DFT results

[PBEsol+DMFT] Ni3Sn in P63/mmc: largest screened d-shell local moment in the paramagnetic phase = 0.079 μ_B, max. instantaneous d moment = 0.982 μ_B, quasiparticle mass renormalization = 1.499
[PBEsol+DMFT] ScZr₂NbC₄ (scandium zirconium niobium carbide) in Cmmm: largest screened d-shell local moment in the paramagnetic phase = 0.048 μ_B, max. instantaneous d moment = 1.628 μ_B, quasiparticle mass renormalization = 1.009
[PBEsol+DMFT] Mg-Rh-Ag compound Mg₅RhAg in P4/mmm: largest screened d-shell local moment in the paramagnetic phase = 0.032 μ_B, max. instantaneous d moment = 0.851 μ_B, quasiparticle mass renormalization = 1.013
[PBEsol+DMFT] Cs₂NaCrI₆ (cesium sodium chromium iodide) in P3̄m1: largest screened d-shell local moment in the paramagnetic phase = 3.410 μ_B, max. instantaneous d moment = 3.586 μ_B
[PBEsol+DMFT] TiCr2S6 in C2/m, +1.5% uniaxial strain along [010]: largest screened d-shell local moment in the paramagnetic phase = 2.555 μ_B, max. instantaneous d moment = 2.948 μ_B
[PBEsol+DMFT] ZrCo₂Sb₂ (zirconium cobalt antimonide) in P3̄m1: largest screened d-shell local moment in the paramagnetic phase = 0.190 μ_B, max. instantaneous d moment = 1.393 μ_B, quasiparticle mass renormalization = 1.354
[PBEsol+DMFT] NiZrO₃ (nickel zirconium oxide) in R3̄, on the lattice of NiTiO3: largest screened d-shell local moment in the paramagnetic phase = 1.827 μ_B, max. instantaneous d moment = 1.878 μ_B
[PBEsol+DMFT] Y₃TiO₆ (yttrium titanium oxide) in R3: largest screened d-shell local moment in the paramagnetic phase = 0.942 μ_B, max. instantaneous d moment = 1.321 μ_B
[PBEsol+DMFT] VSn₂S₅Se in P3m1: largest screened d-shell local moment in the paramagnetic phase = 1.020 μ_B, max. instantaneous d moment = 1.976 μ_B, quasiparticle mass renormalization = 1.952
[PBEsol+DMFT] Fe-Pd compound Fe₂Pd₇ in P3̄1m: largest screened d-shell local moment in the paramagnetic phase = 2.959 μ_B, max. instantaneous d moment = 3.074 μ_B
[PBEsol+DMFT] MoMnAs in P4/nmm, +3% uniaxial strain along [100]: largest screened d-shell local moment in the paramagnetic phase = 3.046 μ_B, max. instantaneous d moment = 3.320 μ_B
[PBEsol+DMFT] VSn₂O₆ (vanadium tin oxide) in P4₂/mnm, on the lattice of MoSn2O6: largest screened d-shell local moment in the paramagnetic phase = 1.010 μ_B, max. instantaneous d moment = 1.534 μ_B
[PBEsol+DMFT] Zr₃Ni₃Ge₂Si in P6̄2m: largest screened d-shell local moment in the paramagnetic phase = 0.079 μ_B, max. instantaneous d moment = 1.026 μ_B, quasiparticle mass renormalization = 1.201
[PBEsol+DMFT] NiGeSe₂ in P4/nmm: largest screened d-shell local moment in the paramagnetic phase = 0.096 μ_B, max. instantaneous d moment = 0.910 μ_B, quasiparticle mass renormalization = 1.243
[PBEsol+DMFT] NaLi₂CrF₆ (sodium lithium chromium fluoride) in R3̄, on the lattice of NaLi2MoF6: largest screened d-shell local moment in the paramagnetic phase = 2.942 μ_B, max. instantaneous d moment = 3.022 μ_B
[PBEsol+DMFT] Ru-Fe-Al compound Ru₂FeAl in Fm3̄m, -1.6% biaxial strain in the (110) plane (remark: not the ground state): largest screened d-shell local moment in the paramagnetic phase = 2.470 μ_B, max. instantaneous d moment = 2.739 μ_B
[PBEsol+DMFT] Fe-Ni compound Fe₃Ni₅ in R3̄m: largest screened d-shell local moment in the paramagnetic phase = 2.074 μ_B, max. instantaneous d moment = 2.509 μ_B
[PBEsol+DMFT] Ba2CuO2F2 in I4/mmm, at 2 GPa: largest screened d-shell local moment in the paramagnetic phase = 0.772 μ_B, max. instantaneous d moment = 0.907 μ_B
[PBEsol+DMFT] Li2LuMnSe4 in P2/m: largest screened d-shell local moment in the paramagnetic phase = 4.062 μ_B, max. instantaneous d moment = 4.170 μ_B
[PBEsol+DMFT] MnIr₃O₈ (manganese iridium oxide) in R3̄m, +2% uniaxial strain along [11-20], other dimensions held: largest screened d-shell local moment in the paramagnetic phase = 3.148 μ_B, max. instantaneous d moment = 3.330 μ_B
[PBEsol+DMFT] CrAlF₆ (chromium aluminum fluoride) in Fm3̄m, on the lattice of MoAlF6: largest screened d-shell local moment in the paramagnetic phase = 2.963 μ_B, max. instantaneous d moment = 3.036 μ_B
[PBEsol+DMFT] Mn-Fe-Ni compound MnFe₂Ni in P4/mmm, +1.6% biaxial strain in the (001) plane, other dimensions held: largest screened d-shell local moment in the paramagnetic phase = 1.238 μ_B, max. instantaneous d moment = 2.264 μ_B, quasiparticle mass renormalization = 2.561
[PBEsol+DMFT] Fe-Cu compound FeCu₂ in Fmmm (remark: not the ground state): largest screened d-shell local moment in the paramagnetic phase = 2.041 μ_B, max. instantaneous d moment = 2.450 μ_B
[PBEsol+DMFT] Ni5Cu3 in Cmmm: largest screened d-shell local moment in the paramagnetic phase = 0.305 μ_B, max. instantaneous d moment = 1.018 μ_B, quasiparticle mass renormalization = 2.203